{"formula": "hydroxylated monoclinic ZrO2(-111) surface (4.5 bridging OH/nm²)", "case": "surface Zr atom (bonded to 7 O, and to O of the adsorbate; 1.2 Å below the adsorbate-free surface's top heavy atom) beside intact adsorbed tricarbonyl(1,3-cyclohexadiene)ruthenium, areal coverage of 0.75 per square nanometer", "xc": "r2SCAN+rVV10", "d_min(Zr–O) [angstrom]": 2.09, "length of the longest zirconium–oxygen bond [angstrom]": 2.43, "d(Zr–O_ads) [angstrom]": 2.69}